cubic NbC (space group Fm-3m, #225), at the lattice parameters of HfC by LDA -> C44 155.7 GPa, Poisson's ratio (Hill) 0.200, polycrystalline longitudinal sound velocity 7.947 km/s, polycrystalline transverse sound velocity 4.869 km/s, elastic Debye temperature θ_D 699.1 K [measured: unstrained NbC (Fm-3m): Poisson's ratio 0.229; unstrained NbC (NaCl type, Fm-3m): Debye temperature 637 K (298 K, diffraction, X-ray Debye-Waller factors); unstrained NbC (rock salt, Fm-3m): C44 150 GPa (single crystal)]
tetragonal NaLiBeGeSe4 (space group I-4, #82), uniaxial [001] strain of +1% by PET-MAD-S 1.6 (machine-learned potential) -> atomic volume 23.2 Å^3/atom
SnCd3SeTe3 (space group R3m) by PET-OMAD-S (machine-learned potential) -> atomic volume 35.0 Å^3/atom
monoclinic Na4Cr3NiO8 (space group P2/m, #10) by PBE+U -> cell length a 5.245 angstrom, b 6.068 angstrom, c lattice constant 5.642 angstrom, cell angle beta (conventional cell) 108.2 °